First-principles data

trigonal Ti₄Si₂CN [P3̄m1]
functional: MACE-MPA-0 (machine-learned potential)
arithmetic mean of the Voigt and Reuss shear moduli: 109.9 GPa
Young's modulus (Voigt–Reuss–Hill average): 272.6 GPa
elastic modulus C11: 327.2 GPa
elastic modulus C12: 122.4 GPa
elastic modulus C13: 108.5 GPa
elastic modulus C33: 258.0 GPa

monoclinic Na₂GaI₃ [C2/c]
functional: DFT-PBEsol
enthalpy of formation: -1.08 eV/atom

tetragonal YInOSe₂ [P4/nmm]
functional: DFT-HSE06
theoretical direct gap Eg,dir: 1.649 eV

orthorhombic CuHg₂GaS₄ [Ama2]
functional: BEEF-vdW
remark: doubtful: it includes the strain energy of another functional's geometry
enthalpy of formation: -0.32 eV/atom

trigonal Ti₂ZrO₆ [P3̄m1]
functional: DFT-PBEsol
remark: without LO-TO splitting
highest-frequency Γ mode without LO–TO splitting: 625 cm-1

orthorhombic LaTaN₂O [Fmmm], under biaxial strain of +1.5% in the (100) plane, other dimensions fixed
functional: DFT-HSE06
theoretical band gap: 1.59 eV
expt.: unstrained LaTaN2O (perovskite): optical gap = 2.0 eV (powder, from absorption onset wavelength, diffuse reflectance)

trigonal SnCd₂STe₂ [P3̄m1]
functional: PET-OMat-S (machine-learned potential)
remark: without LO-TO splitting
highest-frequency Γ mode without LO–TO splitting: 167 cm-1

scheelite-type BaWO₄, -2% (100) biaxial strain
functional: DFT-r2SCAN
strain energy: 3.637 meV/atom
average in-plane stress (tensile positive): -1.528 GPa